crystal, symmetry, system, theory, "mean distance from C to 3 Si neighbours (for the defect's C, 64-site cell, one k-point) [Å]", net spin moment [μB]
diamond cubic Si, Fd-3m, "As on Si's site next to C on Si's site, charge -1, C3v symmetry", r²SCAN, 1.877, 0